r2SCAN gives the Mn-Cu-Au compound MnCu4Au (space group No. 65) a shortest Cu–Cu bond length of 2.50 Å and a minimum manganese–gold bond distance d_min of 2.68 Å. r2SCAN gives Na3ScNp2S6 (sodium scandium neptunium sulfide) (space group No. 12) a mean atoms-in-molecules (AIM) basin volume for Na of 9.4 Å³, a mean atoms-in-molecules (AIM) basin volume for Sc of 10.6 Å³, a mean atoms-in-molecules (AIM) basin volume for Np of 20.8 Å³ and a mean atoms-in-molecules (AIM) basin volume for S of 32.2 Å³. r2SCAN+rVV10 gives Hg5SeS4 (space group P3m1) a Hg 5d orbital occupancy per atom of 10, a centre of gravity of the occupied Hg 5d states with respect to the Fermi energy of -6.72 eV, a Se 4p orbital occupancy per atom of 5.0, a centre of gravity of the occupied Se 4p states with respect to the Fermi energy of -2.59 eV, a S 3p orbital occupancy per atom of 5.0 and a centre of gravity of the occupied S 3p states with respect to the Fermi energy of -3.01 eV. r2SCAN predicts that the Fe-Co compound FeCo6 (space group No. 148) has a net magnetization of 2.16 T and a Fermi-level spin polarization of -69 %. r2SCAN predicts that VMn2Ga5 (space group I4/mmm) has a mean atoms-in-molecules (AIM) basin volume for V of 11.8 Å³, a mean atoms-in-molecules (AIM) basin volume for Mn of 12.5 Å³ and a mean atoms-in-molecules (AIM) basin volume for Ga of 15.8 Å³. r2SCAN predicts that Ca2AuZn3Ge4 (calcium gold zinc germanide) (space group No. 115) has a wavelength at the reflectance minimum of 560 nm and a reflectance at the dip of 48 %. r2SCAN+rVV10 gives RbAgBr6 (space group P-1) a volume per atom of 35 Å³/atom. r2SCAN+rVV10 predicts that Cs2PtI2Cl4 (space group No. 139) has a mean Bader charge on cesium atoms of 0.87 e, a mean Bader charge on platinum atoms of 0.65 e, a mean Bader charge on iodine atoms of -0.12 e and a mean Bader charge on chlorine atoms of -0.54 e. r2SCAN+rVV10 predicts that GaOF (space group No. 59) has a m*_e (∥ layers) of 0.35 mₑ, an electron DOS effective mass of 0.38 mₑ, a conduction band effective density of states N_c at 300 K of 5.9e+18 per cm³, an energy of the next conduction band above the lowest one of 2.86 eV, a m_h* of 1.6 mₑ and an in-plane hole effective mass m*_h,∥ of 1.1 mₑ. r2SCAN predicts that ScPtSi3 (scandium platinum silicide) (space group No. 65) has a N(E_F) of 0.24 per eV per atom. r2SCAN gives Na2BaPbO4 (space group I-42m) a volume per atom of 17 Å³/atom. r2SCAN gives Sr2MgNbO6 (strontium magnesium niobium oxide) (space group No. 225) a mean atoms-in-molecules (AIM) basin volume for Sr of 16.4 Å³, a mean atoms-in-molecules (AIM) basin volume for Mg of 4.3 Å³, a mean atoms-in-molecules (AIM) basin volume for Nb of 8.5 Å³ and a mean atoms-in-molecules (AIM) basin volume for O of 13.8 Å³. r2SCAN+rVV10 predicts that Ag2SnTe2Se (space group No. 36) has a K/G of 3.92, a longitudinal sound velocity v_L of 3.19 km s⁻¹, a shear-wave speed c_s of 1.39 km s⁻¹, a Debye velocity of 1.57 km s⁻¹, a Θ_D of 149 K and a glass limit of κ_lat of 0.34 W/(m K). r2SCAN+rVV10 gives C8H7NS (space group No. 4) a C 2p orbital occupancy per atom of 2.9, an occupied C 2p band center relative to the valence band maximum of -4.17 eV, a H 1s orbital occupancy per atom of 0.7, an occupied H 1s band center relative to the valence band maximum of -5.30 eV, a N 2p orbital occupancy per atom of 3.5 and an occupied N 2p band center relative to the valence band maximum of -3.12 eV. r2SCAN gives Sr2(PO4)I (space group No. 14) a calculated energy band gap of 5.0 eV. HSE06 predicts that SrCuP (strontium copper phosphide) (space group No. 194) has a calculated energy band gap of 0.4 eV.